First-principles data

Formula	Case	Theory	Remark	Minimum energy thermochemically required for the reaction at 0 K [eV]
the gas-phase dissociative ionization e⁻ + InMe2(OH2) → InMe2⁺ + H2O + 2 e⁻	-	ωB97M-V//ωB97X-D3(BJ)	not checked against measurements	6.12
gas-phase dissociative electron attachment e⁻ + TiCpCl2 → TiCpCl⁻ + Cl	-	CCSD(T)//ωB97X-D3(BJ)	not checked against measurements; a ground state's spin is unsure	4.01
gas-phase dissociative electron attachment e⁻ + GaMe2(OMe) → GaMe2⁻ + OCH3	-	PBE0-D3(BJ)//ωB97X-D3(BJ)	not checked against measurements	2.97
the gas-phase ion-pair formation e⁻ + MoO2Cl → MoOCl⁺ + O⁻ + e⁻	-	CCSD(T)//ωB97X-D3(BJ)	not checked against measurements; some of this molecule's thresholds have a large triples correction	13.28
gas-phase dissociative ionization e⁻ + Si(NMe2)2(OH) → Si(NMe2)(OH)⁺ + NMe2 + 2 e⁻	-	PBE0-D3(BJ)//ωB97X-D3(BJ)	not checked against measurements	10.02
electron-induced dipolar dissociation of gaseous HCN into CN⁻ and H⁺	parent molecule: hydrogen cyanide	PBE0-D3(BJ)//ωB97X-D3(BJ)	not checked against measurements	15.17
ion-pair production in the gas phase (e + IrH2Cl2 → IrH2Cl⁺ + Cl⁻ + e)	-	ωB97M-V//ωB97X-D3(BJ)	not checked against measurements	8.90
electron-impact cracking of LaCl3(OH2) gas to LaCl3⁺ + H2O + 2e⁻	-	ωB97M-V//ωB97X-D3(BJ)	not checked against measurements	11.13
gas-phase ion-pair formation e⁻ + MoCl3(OiPr) → MoCl2(OiPr)⁺ + Cl⁻ + e⁻	-	PBE0-D3(BJ)//ωB97X-D3(BJ)	not checked against measurements	7.64
gas-phase dissociative ionization e⁻ + SeHEt → SeH⁺ + C2H5 + 2 e⁻	-	B2GP-PLYP-D3(BJ)//ωB97X-D3(BJ)	not checked against measurements	12.27
dissociative electron capture by gaseous ReOBr to give ReBr⁻ and atomic oxygen	-	B2GP-PLYP-D3(BJ)//ωB97X-D3(BJ)	not checked against measurements; includes a large, rough spin-orbit shift	5.12
dissociative electron capture by gaseous MgCl(NH2) to give Mg(NH2)⁻ and atomic chlorine	-	B2GP-PLYP-D3(BJ)//ωB97X-D3(BJ)	not checked against measurements	3.83
gas-phase ion-pair formation e⁻ + Al(iPr)2 → Al(iPr)⁺ + iPr⁻ + e⁻	-	CCSD(T)//ωB97X-D3(BJ)	not checked against measurements	9.00
reaction MoF3(NH2)(g) + e⁻ → MoF3(g) + NH2⁻(g)	-	r2SCAN-D4//ωB97X-D3(BJ)	not checked against measurements	2.40
the gas-phase dissociative ionization e⁻ + SiMe(NC4H8) → SiMe + NC4H8⁺ (rearranged) + 2 e⁻	ligand: pyrrolidino	ωB97M-V//ωB97X-D3(BJ)	not checked against measurements	9.22
gas-phase dissociative electron attachment e⁻ + GeMe(NH2) → GeMe + NH2⁻	-	B2GP-PLYP-D3(BJ)//ωB97X-D3(BJ)	not checked against measurements	3.13
appearance of F⁺ from gaseous TiF(OH)3 under electron impact (co-products: Ti(OH)3 + 2 e⁻)	-	r2SCAN-D4//ωB97X-D3(BJ)	not checked against measurements	23.58
dissociative electron capture by gaseous AsHBr2 to give AsHBr⁻ and atomic bromine	-	PBE0-D3(BJ)//ωB97X-D3(BJ)	not checked against measurements	1.10
the gas-phase dissociative ionization e⁻ + ZrF2(OH)2 → ZrF(OH)2 + F⁺ + 2 e⁻	-	CCSD(T)//ωB97X-D3(BJ)	not checked against measurements	24.05
gas-phase dissociative ionization e⁻ + 4-MeOC6H4NH2 → C6H6N⁺ (SMILES Nc1cc[c]cc1) + OCH3 + 2 e⁻	parent molecule: 4-methoxyaniline	ωB97M-V//ωB97X-D3(BJ)	-	11.84
gas-phase dissociative ionization e⁻ + SiH3CH2SiH2Me → SiH3CH2SiH2⁺ (rearranged) + CH3 + 2 e⁻	parent molecule: 1,3-disilabutane	ωB97M-V//ωB97X-D3(BJ)	not checked against measurements	10.37
dissociative attachment process e + GeS2 → S⁻ + GeS in the gas phase	-	r2SCAN-D4//ωB97X-D3(BJ)	not checked against measurements	0.76
electron-impact cracking of Si(SiCl3)Cl2 gas to Si(SiCl3)Cl⁺ + Cl + 2e⁻	-	ωB97M-V//ωB97X-D3(BJ)	not checked against measurements	11.83
ion-pair production in the gas phase (e + RuO2I → RuO2⁺ + I⁻ + e)	-	CCSD(T)//ωB97X-D3(BJ)	not checked against measurements; some of this molecule's thresholds have a large triples correction	9.18